DFT results

Formula  Symmetry  Theory  Lowest optical-branch frequency at the BZ center (negative for an imaginary mode) [cm⁻¹]
Pt2GeSi  P4/mmm  MACE-MPA-0 (machine-learned potential)  -56.60